Computed values

harmonic transition-state theory on r2SCAN+rVV10//rev-vdW-DF2 gives SiHF3* → SiHF2* + F* on the Mo/Si-terminated (110) surface of tetragonal MoSi2 (remark: the same calculation in rev-vdW-DF2 missed its lab check on barriers; it probably has a faster way to split) a 200 °C forward rate constant, log10(k/s⁻¹) of -0.2, a 300 °C forward rate constant, log10(k/s⁻¹) of 2.0, a 400 °C forward rate constant, log10(k/s⁻¹) of 3.6, a log10 of the reverse rate constant in s⁻¹ at 300 °C, per site at unit coverages of 7.1 and a log10 of the reactive sticking coefficient at 300 °C of -3.7. PBEsol ΔSCF on r2SCAN+rVV10 geometries gives a Cl atom (bonded to Mo) of intact adsorbed MoO2Cl2 on clean, symmetrically dimerized (2×1) diamond(100) surface (adsorption density 0.99 nm⁻²) (remark: its lab check passed, but had no case like this; partly dissociated, with a bond stretched by over 18%) a Cl 2p3/2 core-level binding energy (CLBE, from the surface's pre-adsorption vacuum level, aligned to one measured peak) of 203.60 eV. ωB97M-V//r2SCAN+rVV10 gives the reaction O-Ti(NMe2)3* + H2O → O-Ti(NMe2)2(OH)* + HNMe2 (co-reactant's ligand exchange; following O-H* + Ti(NMe2)4 → O-Ti(NMe2)3* + HNMe2; the grafted Ti is bonded to two O and one OH of the surface) on a-Ta2O5 surface, OH coverage 4.7 nm⁻² (1.27 nm² slab cell) (remark: r2SCAN+rVV10 missed its lab check on barriers; a barrierless path may exist; a higher saddle may lie on the way; a lower path may exist; one patch of a glass that a learned potential made; other bonds change too; the path ends above the lowest product, and the step's own rise may be far lower) an overall activation energy, largest rise from any state to a later one, with desorption included of 0.69 eV. r²SCAN predicts that BP (F-43m) with O replacing 1.56% of the P atoms (6.7×10²⁰ cm⁻³) (neutral impurities periodically arranged on sites of 3m symmetry, undoped crystal's r2SCAN cell dimensions, no spin-orbit interaction) (remark: not checked against measurements) has a calculated VBM-referenced mean energy of the in-gap impurity band (IB) for majority spin of 0.54 eV, a calculated onset of the in-gap majority-spin impurity band (VBM set to zero) of 0.38 eV, a calculated top of the spin-up (majority) in-gap impurity band, referenced to the valence band top of 0.60 eV, an occupancy of the majority-spin in-gap impurity band of 100 %, an O site-projected character of the majority-spin impurity band (IB) within the bandgap of 6 % and a total projected weight on O's neighbors of the in-gap impurity states in the majority spin channel of 41 %. optB88-vdW//rev-vdW-DF2 predicts that the reaction AlCl3* → AlCl2* + Cl* on Al-terminated γ-TiAl(110) precovered with 4.4 N(CH3)2 per nm² (simulation cell of 1.37 nm² in the surface plane) (remark: the same calculation in rev-vdW-DF2 missed its lab check on clean surfaces' barriers; the surface itself rearranges; the layer rearranges into a higher form than its reference, and a lower one may exist; the saddle has no imaginary mode on a rigid slab) has an intrinsic activation energy of the surface step, from the adsorbed reactant of 0.44 eV. HSE gives the vacancy–zirconium complex (V_O–Zr_La) in hexagonal La2O3 (charge +2, spin 1/2, on the O site with 4 La at a mean 2.39 Å, about C3v symmetry, nucleus: O with 6 La at 2.59 to 2.82 Å, 2.59 Å from the atom with the most spin, mean of 3 alike) a ¹⁷O principal hyperfine coupling constant (smallest in magnitude) of -5.28 MHz, an intermediate-magnitude principal value of the ¹⁷O hyperfine tensor of -5.34 MHz, a ¹⁷O HFC principal value Aii (greatest in magnitude) of -7.80 MHz and a core-polarization contribution to the ¹⁷O isotropic hyperfine coupling constant of 0.51 MHz. LAK with a full core hole on r2SCAN geometries gives an O atom (neighbours Zn at 1.85 Å (which has 4 O), Ga at 1.86 Å (4 O), Ga at 1.88 Å (4 O)) in amorphous Ga-Zn-O with Ga:Zn = 2:1 (quenched sample no. 8, free of defects, convolved with a 1 eV broadening function, energies calibrated on the observed peak of ZnO) (remark: not checked against measurements; a learned potential made the glass) a cross section at the 1st of 3 maxima in the O K-edge NEXAFS spectrum of 1.01 Mb, a peak absorption cross section at the oxygen K edge (2nd peak out of 3) of 1.02 Mb and a maximum cross-section of the 3rd of 3 peaks in the O K-edge absorption spectrum of 0.40 Mb. HSE gives the chlorine–calcium complex (Cl_O–Ca_Zr) in monoclinic ZrO2 (space group P2_1/c) (charge -2, spin 1/2, on the O site with 3 Zr at a mean 2.09 Å, about C1 symmetry, nucleus: Cl with 2 Zr at 2.44 to 2.47 Å, 3 O at 2.62 to 2.78 Å and 1 Ca at 2.66 Å, part of the defect, 2.47 Å from the atom with the most spin) (remark: the isotropic part lacks core polarization; in a test radical the isotropic part was over 25% off the all-electron value) a ³⁵Cl A-tensor eigenvalue with the smallest absolute value of -1.63 MHz, a ³⁵Cl principal hyperfine coupling constant of intermediate magnitude of -2.25 MHz and a chlorine-35 hyperfine interaction principal value of greatest magnitude of -3.07 MHz. r2SCAN+rVV10 predicts that the reaction O-H* + O-WCl4* → (O)2WCl3* + HCl (later ligand exchange; following O-H* + WCl5 → O-WCl4* + HCl; the grafted W is bonded to one O and one OH of the surface) on a-InGaZnO4 surface, OH coverage 6.9 nm⁻² (1.16 nm² slab cell) (remark: charge probably enters the slab's conduction band, so it's sensitive to the k-mesh and method; may be largely strain; one patch of a glass that a learned potential made; other bonds change too; the initial surface has a lower form; the reference surface relaxed to a lower form; the starting fragment isn't quite the equation's) has a difference in zero-point energy between the separated products and the reactant state (products minus reactant) of -0.12 eV. RPBE on r2SCAN geometries gives Mn in solid solution in IrSi (space group Pnma) (chemical potentials bounded by the elemental phases or spontaneous vacancy formation, competing compounds not considered) (remark: the same calculation in r2SCAN missed its lab check) an activation energy for Ir-vacancy-mediated diffusion at equilibrium under Ir-rich conditions, referenced to the most stable site of 4.06 eV and an activation energy for Ir-vacancy-mediated diffusion at equilibrium under Si-rich conditions, referenced to the most stable site of 2.74 eV. r²SCAN predicts that the hydrogen–germanium complex (H_i–Ge_Si) in low quartz (SiO2) (N↑ − N↓ equivalent to 0 μB at q = +1 and 1 μB at q = 0) (remark: it has rearranged away from the named sites; one charge is never the lowest (negative U); one vibration describes it poorly; such values missed their lab check) has a Huang–Rhys factor on the q = +1 potential energy surface, starting from the q = 0 structure of 80, an effective phonon energy ħΩ in charge state +1, along the +1/0 configuration coordinate of 35 meV, an effective phonon energy ħΩ in charge state 0, along the +1/0 configuration coordinate of 29 meV and a FWHM at 0 K of the luminescence from hole capture by a centre of charge 0 of 0.56 eV. GGA-PBEsol predicts that a single Ir adatom at a square-microfacet (A-type) step on the Re(0001) surface has a step-foot site energy referenced to the terrace of -1.322 eV. PBEsol on HSE06 geometries predicts that the vacancy–tungsten complex (V_O–W_Hf) in monoclinic HfO2 (space group P2_1/c) (q = -2, S = 1, 3-coordinate O site, mean O–Hf distance 2.08 Å, near-C1 symmetry) (remark: the ground state is unsure) has a net unpaired spin on all hafnium atoms combined of 0.34 electrons, a net unpaired spin on all oxygen atoms combined of 0.52 electrons and a net unpaired spin on all tungsten atoms combined of 1.14 electrons. r²SCAN gives silicon-site tantalum in zinc-blende Ge0.5Si0.5 (space group F-43m) a shortest Ta–Ge bond length, q = 0 of 2.51 angstrom, an off-centre displacement of the Ta atom at charge 0 of 0.15 angstrom, a shortest Ta–Ge bond length, q = -1 of 2.49 angstrom and an off-centre displacement of the Ta atom at charge -1 of 0.05 angstrom. RPBE on r2SCAN geometries gives Ge on Si's site in NiSi2 (space group Fm-3m) (remark: not checked against measurements) a dissolution energy of Ge with elemental bulk Ge and Si as reference states of 0.44 eV. rev-vdW-DF2//r2SCAN+rVV10 gives the reaction ZrH3* + F* → Zr vacancy + ZrH3F(g) at a top Zr atom (originally bonded to 6 F) on β-ZrF4(-111) slab (lateral cell area of 1.80 nm²) (remark: not checked against measurements) a desorption energy of the etching product of 2.90 eV. rev-vdW-DF2 predicts that the C adatom on Si-precovered tetragonal WSi2(112) (Si termination plus 14.5 Si adatoms/nm²) (simulation cell of 1.24 nm² in the surface plane) (remark: this method missed its lab check on clean surfaces; the surface itself rearranges; the search may have missed a lower arrangement of the layer) has an adsorption energy difference from the bare surface (positive if weaker) of -1.21 eV. HSE predicts that Zr migration by the vacancy mechanism in rutile GeO2 (space group P42/mnm) (path: the lowest for long-range travel along one line, on Ge's site, paired with a vacancy of Ge, charge -4) (remark: a rival form or path lies close; not checked against measurements) has a migration volume (positive if pressure raises the barrier) of 1.3 Å3, a dE_m/dε for in-plane biaxial strain, (001) plane (ε > 0 in tension) of 102 meV/%, a smallest signed change in migration barrier per unit tensile strain over all orientations, uniaxial stress along [100] of -18 meV/% and a maximum strain derivative of the migration barrier over orientations, uniaxial stress along [100] (tensile strain positive) of 75 meV/%. ωB97M-V//ωB97X-D3(BJ) gives MoOCl4 + CH3CH2OH → MoO(CH3CH2O)Cl3 + HCl (gas-phase protonolysis) (remark: this method missed its lab check on activation energies) an enthalpy of activation at 298 K (singlet pathway, from separated reactants) of -3.2 kJ/mol. TASK on r2SCAN geometries gives InGaZnO4 (R3m) with Y on 6.25% of the In sites (7.7×10²⁰ cm⁻³) (crystal with Ga and Zn in separate layers, periodic array of neutral dopants, at the undoped r2SCAN lattice, no spin-orbit coupling) (remark: not checked against measurements) a VBM shift upon doping, with host-core alignment of 0.000 eV, a retained spectral weight at the valence band maximum (VBM) of 99 %, a projection of the VBM state onto Y of 0.1 %, a conduction-band shift ΔEc relative to the undoped crystal, aligned at the host cores of 0.075 eV, a remaining spectral weight at the bottom of the conduction band of 97 % and an yttrium character of the conduction band edge of 0.4 %. HISS predicts that an O vacancy near the a-Al2O3/monolayer-MoS2 interface (3-coordinated site (all Al) in amorphous Al2O3, 1.5 Å away from interface 1) (remark: one site in one model; one charge is only metastable; includes a wider rearrangement of the stack; not converged with the cell's size; a charge may be bound only by the small cell; a lower structure may be missing; the same calculation in HSE06 missed its lab check) has a trap energy above the valence band of 1L MoS2, +2/+1 transition of 3.76 eV. r²SCAN gives beryllium-doped GaAlAs2 (P-4m2) containing 6.8×10²⁰ cm⁻³ of substitutional Be_Al (6.25% of that sublattice) (ordered-alloy model without spin-orbit coupling, periodic arrangement of neutral dopant atoms, undoped bulk r2SCAN cell dimensions) (remark: not checked against measurements) a Fermi energy below the valence band edge for jellium doping of the pure host to the same hole density of 0.185 eV. DD-PBE0 on HSE06 geometries predicts that F on O's site next to Li on Ga's site in β-Ga2O3 (space group C2/m) (charge +2, spin 3/2, on the Ga site with 4 O at a mean 1.84 Å and the O site with 4 Ga at a mean 2.01 Å, about Cs symmetry, nucleus: F with 1 Li at 1.79 Å and 1 Ga at 2.10 Å, part of the defect, 3.24 Å from the atom with the most spin) (remark: the ground state is unsure) has an isotropic ¹⁹F hyperfine coupling constant of -4.43 MHz, a ¹⁹F axial hyperfine parameter (A∥ − a_iso)/2 of 1.95 MHz and a Voronoi spin population of the atom of -0.001 electrons. LAK on r2SCAN geometries predicts that an In atom (bonded to 5 O; to 4 O without the defect; 3.74 Å from the defect) at an O vacancy (charge 0; the missing O was bonded to 4 In; nearest metals In at 1.7 Å, In at 1.9 Å, In at 2.3 Å, In at 2.4 Å and Ga at 3.5 Å) in amorphous In-Ga oxide (In:Ga = 2:1) (remark: such values missed their lab check, which had only other elements; a learned potential made the glass; it may ionize in a larger cell) has a ¹¹⁵In NMR quadrupolar coupling parameter C_Q of 164 MHz. one-shot HSE06 on r2SCAN+rVV10 orbitals and geometries predicts that a free-standing (101) film of 5 cation layers cut from tetragonal (P42/nmc) Hf0.5Zr0.5O2 (indexed on a 3.6 × 3.6 × 5.2 Å cell, Hf and Zr in alternate planes, with 2 H2O taken up on each face per 45 Å² cell) (remark: the same calculation in r2SCAN+rVV10 missed its lab check; the bare film is only metastable; it may have no barrier to the lower form; only metastable) has a ΔE_ads per H2O vs. the bare slab (exothermic if negative) of -1.277 eV. r2SCAN ΔSCF on r2SCAN+rVV10 geometries predicts that a Si atom (in C2H6NSi; bonded to N, and to 3 Mo of the surface) of reacted SiH3(NMe2) (split into C2H6NSi (on Mo) and 3 × H (on Mo)) on uncovered (110) face of molybdenum (adsorption density 0.89 nm⁻²) (remark: not checked against measurements; other products may be lower) has a core-level Si 2p3/2 binding-energy shift (relative to Si bonded to 3 H and N in gaseous SiH3(NMe2), after adding the adsorbate-free surface's work function) of -2.99 eV, an initial-state part of the Si 2p3/2 shift (relative to Si bonded to 3 H and N in gaseous SiH3(NMe2), after adding the adsorbate-free surface's work function) of 0.74 eV and a final-state (screening) part of the Si 2p3/2 shift (relative to Si bonded to 3 H and N in gaseous SiH3(NMe2), after adding the adsorbate-free surface's work function) of -3.73 eV. rev-vdW-DF2 predicts that a single Mg adatom on Si(111), with one H on each top Si atom (remark: the same calculation in r2SCAN+rVV10 missed its lab check on barriers) has a lowest-barrier direction's hop activation energy of 0.007 eV. rev-vdW-DF2 predicts that AlCl(ads) on (Al,Rh)-terminated RhAl(110) with Al(CH3)(ads) already present at 5.9 nm⁻² (simulation cell of 1.01 nm² in the surface plane) (remark: this method missed its lab check on clean surfaces) has an adsorption energy (negative values indicate binding) of -2.25 eV and an adsorption energy difference from the bare surface (positive if weaker) of 0.79 eV. rev-vdW-DF2 gives the reaction CCCHCHO* → CHCHCC* + O* on Ir(100) (remark: this method missed its lab check) an intrinsic activation energy of the surface step, from the adsorbed reactant of 0.87 eV. PBEsol on HSE06 geometries gives an O vacancy (charge +2; 0.6 Å into the amorphous InGaZn4O7 from the interface; nearest its centre are O at 2.0 Å, O at 2.3 Å and Hf at 2.4 Å) in a stack of a-HfO2-coated a-InGaZn4O7 (remark: atoms' shifts narrowly missed their lab check; one small model of the interface; includes a wider rearrangement of the stack) an initial-state Ga 2p binding energy shift due to the defect, for a single atom 2.9 Å from the defect centre of 0.16 eV, an initial-state O 1s binding energy shift due to the defect, for a single atom 2.9 Å from the defect centre of 0.40 eV, an initial-state O 1s binding energy shift due to the defect, for a single atom 3.0 Å from the defect centre of 0.46 eV, an initial-state O 1s core-level shift (CLS) in binding energy due to the defect for a single atom at 3.1 Å from its centre (lower in value of 2 inequivalent sites there) of 0.01 eV, an initial-state O 1s BE shift due to the defect for the atom with the higher of 2 distinct values 3.1 Å from its center of 0.53 eV and an initial-state Zn 2p binding energy shift due to the defect, for a single atom 3.2 Å from the defect centre of 0.34 eV. ωB97M-V/C-PCM//B3LYP-D4 gives the aqueous cleavage of the Si-N bond of SiCl(OH)2-NHSiH3 (a cluster model of nitride with leftover Cl) by water (helped by NH3) (3 further explicit waters, etchant at 1 mol/L, associative path) (remark: this method missed its lab check; ωB97M-V's Si-N barriers are far below those from measured etch rates) a maximum Gibbs energy rise from the reactants or any minimum to a later transition state at 25 °C of 65.4 kJ/mol and a log10 of the pseudo-first-order Eyring rate constant per bond in s⁻¹ at 25 °C and 1 mol/L etchant of 1.3. DLPNO-CCSD(T)/CBS//B3LYP-D4 plus ωB97M-V/SMD solvation gives the aqueous cleavage of the Si-N bond of Si(OH)3-NHSiH3 (a cluster model of silicon nitride) by HF2⁻ (no further explicit waters, etchant at 1 mol/L, associative path) (remark: this method missed its lab check; with so few waters the separated reactants lie too high, so the etchant seems too reactive) a ΔG of the reactant complex vs. separated reactants (25 °C) of -4.3 kJ/mol, a ΔG of TS1 for Si-F bond formation at 25 °C with respect to the separate reactants of 23.7 kJ/mol, a free-energy difference at 25 °C (first intermediate, an adduct, minus separated reactants) of 7.3 kJ/mol, a Gibbs free energy change from the isolated reactants to the second transition state (hydrogen transfer) at 25 °C of 37.9 kJ/mol, a ΔG(IM2) relative to isolated reactants (adduct, T = 25 °C) of 4.2 kJ/mol and a ΔG(separated reactants → Si-N cleavage TS3) at 25 °C of 8.1 kJ/mol.